First-principles data

Q: What does r²SCAN molecular dynamics give for one impact of a neutral 25 eV Cl atom on rearranged a-Si3N4 + F + NH system (θ_i = 0°, b = 1.77 Å from H at +0.7 Å and 1.30 Å from N at 0 Å relative to the top, T_slab = 0 K, depth positive below the host's top atom and negative above) (remark: one trajectory, not a mean; a learned potential made the glass)?
A: The distance from the projectile to its nearest atom (at 0.8 fs) is 3.03 Å, the distance from the projectile to its nearest atom (at 6.1 fs) is 2.53 Å, the distance from the projectile to its nearest atom (at 11.5 fs) is 2.14 Å, the distance from the projectile to its nearest atom (at 16.9 fs) is 1.81 Å, the distance from the projectile to its nearest atom (at 23.4 fs) is 1.69 Å and the distance from the projectile to its nearest atom (at 31.1 fs) is 1.61 Å.

Task: estimate the LAK on r²SCAN geometries result for a Zn atom (bonded to 3 O; to 4 O without the defect; 1.75 Å from the defect) at an O vacancy (charge 0; the missing O was bonded to 1 In and 3 Zn; nearest metals Zn at 1.7 Å, In at 1.8 Å, Zn at 2.1 Å, Zn at 2.2 Å and Zn at 3.2 Å) in amorphous In-Zn-O with In:Zn = 1:5 (remark: such values missed their lab check; a learned potential made the glass; includes a lasting rearrangement of the glass).
Answer: quadrupole coupling C_Q of ⁶⁷Zn -15.4 MHz

Q: What does r²SCAN on r²SCAN+rVV10 geometries give for a surface Co atom (bonded to 9 Co, and to W of the adsorbate; 0.1 Å below the adsorbate-free surface's top heavy atom) beside the adsorbed product of the step WF6 → WF5* + F* on pristine Co(0001) (surface coverage 1.19 nm⁻²) (remark: the product may have lower forms)?
A: The Bader charge of Co (ground state) is -0.31 e, the Bader charge of Co (with the core hole, counting its charge) is -0.34 e, the local spin moment of Co (ground state) is 1.17 μB and the local spin moment of Co (with the core hole) is 0.23 μB.

Q: What does HSE06 on r²SCAN geometries give for an In atom (with a share of the trapped electrons; neighbours O at 2.09, 2.14, 2.22 and 2.40 Å; nearest metal In at 2.76 Å; 2.55 Å from the defect) at interstitial H (charge -1; as a hydroxyl; nearest metals Ga at 2.5 Å, In at 2.5 Å, In at 2.9 Å, In at 2.9 Å and Ga at 2.9 Å) in amorphous In-Ga oxide (In:Ga = 2:1) (remark: such values missed their lab check, which had only other elements; a learned potential made the glass; metals trap two of the electrons, and in HSE06 such forms are almost never as stable as charge +1; includes a lasting rearrangement of the glass)?
A: The quadrupole coupling C_Q of ¹¹⁵In is 362 MHz and the field-gradient asymmetry η is 0.63.

Q: What does LDA on PBEsol geometries give for Si lattice sites left vacant at random in TiSi (Pnma) (3.1 per 100 lattice sites, i.e. 6% of the Si sublattice, ferromagnetic initialization) (remark: relaxed without spin)?
A: The mean size of an atom's magnetic moment is 0.00 μB and the largest size of an atom's magnetic moment is 0.00 μB.

Q: What does r²SCAN on HSE06 geometries give for Li on Al's site next to a vacancy of N in wurtzite AlN (P63mc) (charge +2, spin 1/2, about Cs symmetry, nucleus: Al with 4 N at 1.89 to 1.90 Å, 2.87 Å from the atom with the most spin)?
A: The quadrupole coupling eQVzz/h of ²⁷Al is 1.36 MHz and the net spin on the atom (in its Voronoi cell) is -0.004 electrons.

Task: estimate the DFT (PBEsol) result for the band of the Ga-O stretch of OH bonded to Ga (one mode per cell) at the reacting site before the step O-H* + O-SiMe2(NMe2)* → (O)2SiMe2* + HNMe2 (earlier: SiMe2(NMe2)2 binds at O-H and loses NMe2 as HNMe2) on InGaZnO4 (amorphous, surface OH: 6.9 nm⁻²) (1.2 nm² surface cell) (remark: such values missed their lab check in r2SCAN+rVV10; one small patch, and a learned potential made the glass).
Answer: harmonic wavenumber 594 cm-1

Task: estimate the r²SCAN with HSE06 band edges result for C on Al's site in Ga3AlP4 (P-43m) (an ordered alloy) (remark: this method missed its lab check).
Answer: highest stable charge 1 e and lowest stable charge -1 e

Task: estimate the PBEsol ΔSCF on r²SCAN+rVV10 geometries result for an F atom (in a molecule with no bond to the surface; bonded to Cl) of intact adsorbed ClF3 on hydroxyl-terminated α-Al2O3(0001) at a bridging OH coverage of 15.3 nm⁻² (surface coverage 0.73 nm⁻²) (remark: its lab check passed, but had no case like this; less sure, as electrons probably drifted into a level that the hole pulls down; a charge-transfer final state, so the main line may lie higher).
Answer: core-level F 1s binding energy (from the vacuum level of the adsorbate-free surface, calibrated to one measured line) 689.46 eV

Task: estimate the r2SCAN meta-GGA result for interstitial Si near the interface of HfO2/SiO2 on Si(001) (2.6 Å into the amorphous SiO2 from interface 1, the upper (001) face of Si against SiO2, bonded to 2 O at charge +2, bonded to 1 O + 2 Si at charge -2) (remark: one site in one model; includes a wider rearrangement of the stack; the defect moves or rebonds away from this site; the same calculation in HSE06 missed its lab check).
Answer: effective correlation energy U (charge 0) 1.74 eV

Q: What does collision-limit rate theory on CCSD(T)//ωB97X-D3(BJ) give for the homogeneous gas-phase protolytic reaction between Ru(OH)Cl(CO)3 and H2O producing Ru(OH)2(CO)3 and HCl (remark: the same calculation in ωB97M-V missed its lab check on rates; no saddle was found, and the real rate may be far lower)?
A: The log10 of an upper bound on the rate constant in cm³ molecule⁻¹ s⁻¹ (100 °C, high-pressure limit) is -21.8, the log10 of an upper bound on the rate constant in cm³ molecule⁻¹ s⁻¹ (200 °C, high-pressure limit) is -19.1, the log10 of an upper bound on the rate constant in cm³ molecule⁻¹ s⁻¹ (300 °C, high-pressure limit) is -17.3 and the log10 of an upper bound on the rate constant in cm³ molecule⁻¹ s⁻¹ (400 °C, high-pressure limit) is -16.1.

Task: estimate the RPBE//rev-vdW-DF2 result for AlH(CH3) on Al-terminated γ-TiAl(110) with 17.5 F nm⁻² preadsorbed (supercell area of 1.37 nm²) (remark: the same calculation in rev-vdW-DF2 missed its lab check on clean surfaces; the surface itself rearranges; the layer rearranges into a lower form than its reference; the search may have missed a lower arrangement of the layer; may include a further rebuilding of the surface).
Answer: formation energy (against Al(s) and CH4(g)) 0.43 eV

Task: estimate the LAK on r²SCAN geometries result for an O atom (bonded to 2 In and 2 Ga; 2.54 Å from the defect) at an O vacancy holding one H (charge +1; as H on metal; the missing O was bonded to 1 In and 2 Ga; nearest metals Ga at 1.9 Å, In at 2.2 Å, Ga at 2.4 Å, Ga at 2.9 Å and Ga at 3.5 Å) in amorphous In-Ga-O with In:Ga = 1:1 (remark: such values missed their lab check; a learned potential made the glass).
Answer: quadrupole coupling C_Q of ¹⁷O 2.76 MHz

Q: What does HSE06 hybrid DFT give for the magnesium–carbon complex (Mg_{Si}–C_{Si}) in 4H-SiC (4H polytype, charge 0, spin 1, on the hexagonal site of Si and the quasi-cubic site of Si, about C1 symmetry, nucleus: Si with 4 C at 1.82 to 1.89 Å, 1.86 Å from the atom with the most spin) (remark: the ground state is unsure; the isotropic part lacks core polarization)?
A: The isotropic ²⁹Si hyperfine coupling a is 20.4 MHz and the axial ²⁹Si hyperfine coupling b (A∥ = a + 2b) is 0.36 MHz.

Task: estimate the PBEsol + Kubo-Greenwood result for randomly distributed substitutional V on Al sites in RuAl (Pm-3m) (c = 2.8/100 per lattice site, or 6% relative to Al sites only, static ions, directional average).
Answer: residual resistivity 11.9 μΩ cm and residual resistivity per defect concentration 4.2 μΩ cm per % of sites

Q: What does r2SCAN meta-GGA give for an O atom (bonded to 3 In and 1 Zn; 3.80 Å from the defect) at an O vacancy with one H 3.6 Å away (charge -1; as H on metal; the missing O was bonded to 3 In and 1 Ga; the metals nearest to the vacant site are Zn at 1.5 Å, Ga at 1.6 Å, In at 2.5 Å, Zn at 2.8 Å and Zn at 3.5 Å) in a-In–Ga–Zn–O with cation ratio In:Ga:Zn = 3:1:2 (remark: not checked against measurements; a learned potential made the glass; it may ionize in a larger cell; metals trap two of the electrons, and in HSE06 such forms are almost never as stable as charge +1; without the cell's charged background, about 0.2 eV higher per unit of positive charge; with the core hole its sign may differ)?
A: The initial-state O 1s binding-energy shift (relative to its element's mean in the defect-free film) is 0.08 eV and the initial-state O 1s binding-energy shift (relative to the same atom without the defect) is 0.11 eV.

Q: What does DFT (PBEsol) give for the band of the bend of OH bonded to Si (mixed with the Si-O stretch of OH bonded to Si; motion of the slab's own bonds; one mode per cell) at the reacting site before the step O-SiMe3* + SiH(NMe2)3 → O-SiH(NMe2)2* + SiMe3(NMe2) (earlier: SiMe3(NMe2) binds at O-H and loses NMe2 as HNMe2) on Q³ α-cristobalite SiO2(101) surface (4.9 SiOH nm⁻²) (1.6 nm² surface cell) (remark: such values missed their lab check in r2SCAN+rVV10)?
A: The harmonic wavenumber is 988 cm-1.

Q: What does rev-vdW-DF2 give for CH3OH(ads) → CH2OH(ads) + H(ads) on Ru(10-15) at an O precoverage of 8.9 nm⁻² (supercell area of 1.35 nm²) (remark: the layer rearranges into a higher form than its reference, and a lower one may exist; the search may have missed a lower arrangement of the layer)?
A: The C-H distance in the transition state (breaking bond) is 1.54 Å, the magnitude of the transition state's imaginary frequency (rigid slab) is 839 cm-1, the net Bader charge on the adsorbate in the transition state is 0.08 e and the zero-point correction to the forward barrier is -0.16 eV.

Q: What does LAK on r²SCAN geometries give for an O atom (bonded to 3 Ga and 1 Zn; 3.63 Å from the defect) at an O vacancy (charge +2; the missing O was bonded to 1 In and 3 Ga; nearest metals Ga at 2.1 Å, Ga at 2.2 Å, Ga at 2.3 Å, In at 2.5 Å and Ga at 3.1 Å) in a-In–Ga–Zn–O with cation ratio In:Ga:Zn = 1:4:1 (remark: such values missed their lab check; a learned potential made the glass; includes a lasting rearrangement of the glass)?
A: The quadrupole coupling C_Q of ¹⁷O is 3.53 MHz.

Task: estimate the r2SCAN meta-GGA result for Ga_Nb in a-NbN (sample mean, one value per site) (remark: a learned potential made the glass).
Answer: Bader charge of Ga 0.67 e, Bader volume of Ga 12.6 Å³, magnetic moment of Ga 0 μB and distance from Ga to its nearest atom 2.05 Å

Task: estimate the optB86b-vdW on r²SCAN geometries result for indium in an interstitial position in MoSi2 (I4/mmm) (remark: not checked against measurements; may not be converged with the cell's size; a lower, disordered structure isn't counted; it pushes an atom of Si off its site).
Answer: solution energy (against bulk In) 7.00 eV

Task: estimate the r²SCAN on r²SCAN+rVV10 geometries result for a free-standing (011) slab of polar orthorhombic (Pca21) Hf0.5Zr0.5O2 with 8 cation layers (polar axis c, Hf and Zr in alternate planes, with 1 × (O added as a peroxide) on each face per 37 Å² cell, faces named by its polarization as cut) (remark: not checked against measurements; the film left that phase as it relaxed, and what it became depends on the search).
Answer: excess energy per surface area (mean of both faces, relative to the crystal and free O2 at 0 K) 1.454 J/m², energy relative to the bulk monoclinic (P21/c) phase and free O2 at 0 K 479.8 meV per cation and vacuum level at the polarization's positive face minus that at its negative face 0.01 eV

Q: What does HSE06 hybrid DFT give for O vacancy close to the GaN(0001)/Al2SiO5 interface (d = 5.0 Å into a-Al2SiO5 from interface 1 (GaN Ga face (0001) / Al2SiO5), site bonded to 2×Al + 1×Si) (remark: one site in one model; a metastable level; this method missed its lab check)?
A: The transition level above valence band of GaN (+1/0) is 1.98 eV, the transition level below conduction band of GaN (+1/0) is 1.23 eV, the transition level above valence band of amorphous Al2SiO5 (+1/0) is 2.84 eV and the transition level below conduction band of amorphous Al2SiO5 (+1/0) is 2.88 eV.

Task: estimate the r2SCAN meta-GGA result for an O atom (bonded to 1 Si at 1.66 Å and 3 W at 2.12 to 2.34 Å; 2.8 Å from the defect's centre; 1.5 Å outside the electrode's outer plane) at interstitial O (1.2 Å outside the electrode's outer plane) in a stack of W(110)/a-SiO2/W(110) stack with 1.8 extra O atoms per nm² (remark: one small model of the interface; the stack has a lower, rebuilt form).
Answer: Bader charge of O (ground state) -1.48 e

Task: estimate the r²SCAN+rVV10 result for tetragonal SrTiO3(001) (SrO termination), clean at the outset, after O→F exchange of 0.8 O per nm² with 2 F per O removed (1.21 nm² supercell).
Answer: number of broken back bonds in the cell 0

Q: What does RPBE give for Mo substituting for Si at the coherent interface of C54 TiSi2(001) with O-terminated α-quartz SiO2(0001) (one solute atom per 0.59 nm², matched at 1:1 surface cells, rotated by 0.1°, SiO2 strained by -2.9% and -3.4%, with a the shortest axis and c the longest) (remark: the same calculation in r2SCAN missed its lab check; an idealized interface, with no sites tried inside the SiO2; the conductor would break within itself first; the fracture surfaces are metastable; the bare oxygen-rich face may have a lower form)?
A: The Rice-Wang change in the work of separation per solute atom (negative if embrittling) (solute on the TiSi2 fracture surface) is -0.03 eV.

Q: What does r²SCAN+rVV10//rev-vdW-DF2 give for CHNH* → HCN* + H* on Al/Cu-terminated θ-CuAl2(101) (remark: the same calculation in rev-vdW-DF2 missed its lab check)?
A: The activation barrier from the adsorbed reactant is 1.39 eV.

Q: What does HSE06 hybrid DFT give for a complex of added F and an N dangling bond (back bonds to two Ga and one Al) in the vicinity of the Al2O3–Al0.25Ga0.75N(0001) interface (1.3 Å deep in Al0.25Ga0.75N, interface 2, N-face (000-1) Al0.25Ga0.75N/Al2O3) (remark: one site in one model; the passivant doesn't stay bonded at the defect; the defect moves or rebonds away from this site)?
A: The net spin moment (charge state -1) is 1 μB, the length of the F atom's shortest bond, to Al (charge state -1) is 1.903 Å, the intrinsic atomic orbital (IAO) charge of the F atom (charge state -1) is -0.50 e and the largest Hirshfeld spin of one atom, on N (charge state -1) is 0.73 μB.

Task: estimate the HISS result for Cl on O's site in amorphous In-Ga-Zn oxide (In:Ga:Zn = 1:1:2) (at an O site originally bonded to Ga at 1.88 Å, Zn at 2.02 Å, Zn at 2.07 Å, Zn at 2.08 Å) (remark: a learned potential made the glass; not checked against measurements; one site in one model; one of its charges may have a lower form; may include the glass's own relaxation).
Answer: transition level below conduction band (+1/-1) -1.23 eV

Task: estimate the r²SCAN+rVV10 result for one germanium atom adsorbed on a 1T-phase ZrS2 monolayer (remark: may depend on the cell and k-mesh).
Answer: distance to the nearest S atom (at the easiest hop's saddle) 2.33 Å, height above the clean surface's outermost atom (at the easiest hop's saddle) 1.43 Å, Bader charge (at the easiest hop's saddle) 0.94 e and magnitude of its Hirshfeld spin moment (at the easiest hop's saddle) 0.00 μB

Task: estimate the r2SCAN meta-GGA result for a copper-on-nickel substitution in Ni2Si (Pnma) (lowest of the nonequivalent sites, elemental-reference or zero-vacancy-energy bounds for the rich limits, equilibrium with other compounds disregarded) (remark: not checked against measurements).
Answer: solution energy (Ni-rich, Cu from bulk Cu) 0.76 eV and solution energy (Si-rich, Cu from bulk Cu) -0.03 eV

Q: What does optB88-vdW//rev-vdW-DF2 give for adsorbed SiN(C(CH3)(NCH3))(CH3) on the Co/Si-terminated (110) surface of CoSi2 (remark: the same calculation in rev-vdW-DF2 missed its lab check)?
A: The formation energy (against CH4(g), NH3(g), SiH4(g) and H2(g)) is 2.35 eV.